[r2SCAN+rVV10] bare α-quartz SiO2(0001), closed by siloxane bridges, reaction ZrCl4 → ZrCl3* + Cl* (dissociative adsorption), 1.44 nm² cell (remark: so low a frequency is only rough): lower bound on the transition state's imaginary frequency = 62 cm-1